Computed values

When the band of the rock of CH3 bonded to Si (the higher in wavenumber of 2 such; 4 modes per cell) at the reacting site after the step O-H* + SiMe3(NC4H8) → O-SiMe2(NC4H8)* + CH4 on α-cristobalite SiO2(101) surface with 4.9 single silanol groups per nm² (cell area 1.6 nm²) is calculated with rev-vdW-DF2 (remark: such values missed their lab check in r2SCAN+rVV10; the product may have lower forms), the intensity-weighted mean harmonic frequency is 828 cm^-1. When the band of the Si-H stretch of SiH bonded to three Si (one mode per cell) at the reacting site after the step BH3(g) → BH2* + H* (at neighbouring atoms of two dimers in one row (bare Si and bare Si)) on Si (001) (2×1 phase, H-capped elsewhere) (cell area 2.4 nm²) is calculated with r2SCAN+rVV10 (remark: the product may have lower forms), the harmonic frequency ω is 2187 cm^-1, the anharmonic wavenumber estimated from a Morse potential is 2107 cm^-1 and the ν̃_harm with H replaced by ²H is 1573 cm^-1. When a phosphorus substitutional on silicon paired with oxygen in an interstitial position in beta-N4Si3 in #176 (charge 0, Cs symmetry, local vibrational mode: the 2nd highest of 3, mostly of atoms other than the defect's P and O, in a phonon gap) is calculated with r2SCAN meta-GGA (remark: its lab check passed, but had no case like this), the harmonic frequency ω is 831 cm^-1. When the band of the rock of NH2 bonded to Al and Hf (mixed with the antisymmetric Al-N stretch of NH bonded to three Al; one mode per cell) at the reacting site after the step N-H* + N-Hf(NH2)3* → (N)2Hf(NH2)2* + NH3 (earlier: HfCl4 binds at N-H and loses Cl as HCl, then NH3 replaces the grafted group's Cl with NH2, releasing HCl (three times)) on AlN(10-10) with NH2 and H coadsorbed one per site on all first-layer Al and N atoms respectively (cell area 0.9 nm²) is calculated with rev-vdW-DF2 (remark: the product may have lower forms), the harmonic frequency ω is 651 cm^-1. When the band of the Zr-O stretch of O bonded to two Zn and Zr (one mode per cell) at the reacting site before the step O-ZrCl3* + H2O → O-ZrCl2(OH)* + HCl (earlier: ZrCl4 binds at O-H and loses Cl as HCl) on amorphous InGaZnO4 with 6.9 OH/nm² (cell area 1.2 nm²) is calculated with DFT (PBEsol) (remark: such values missed their lab check in r2SCAN+rVV10; one small patch, and a learned potential made the glass; other bonds also changed, which the equation doesn't show), the harmonic frequency ω is 679 cm^-1. We ran rev-vdW-DF2 on the band of the Al-O stretch of OH bonded to two Al (mixed with the antisymmetric Si-C stretch of CH3 bonded to Si; 2 modes per cell) at the reacting site before the step O-H* + O-SiMe2(NMe2)* → (O)2SiMe2* + HNMe2 (earlier: SiMe2(NMe2)2 binds at O-H and loses NMe2 as HNMe2) on hydroxylated α-Al2O3(0001) (15.3 bridging OH/nm²) (cell area 1.4 nm²) (remark: such values missed their lab check in r2SCAN+rVV10) and found that its intensity-weighted mean harmonic frequency is 648 cm^-1. When the band of the bend of OH bonded to three La (the highest in wavenumber of 3 such; one mode per cell) at the reacting site after the step O-HfCl3* + H2O → O-HfCl2(OH)* + HCl (earlier: HfCl4 binds at O-H and loses Cl as HCl) on hydroxylated hexagonal La2O3(0001) surface with 10.0 OH/nm² (cell area 1.2 nm²) is calculated with DFT (PBEsol) (remark: such values missed their lab check in r2SCAN+rVV10; one of several forms of this termination; the product may have lower forms), the harmonic frequency ω is 744 cm^-1.